Calculated properties

According to vdW-DF, a neutral O interstitial in Y4Si3 in I-43d (28-atom cell) (remark: doubtful: the average over energy may be far from the value at the Fermi level itself, and can even change the other way) has a density of states within about 0.4 eV of the Fermi energy of 0.384 states/eV per atom.
At the DFT-PBEsol level, a neutral missing Sn atom (4-fold site) in Ba2Pd4AuSn3 in P-4m2 (cell size N_atoms = 40) (remark: doubtful: it relaxed to a cell whose proportions differ from the given one's by over 8%) shows a density of states within about 0.4 eV of the Fermi energy of 0.516 states/eV per atom.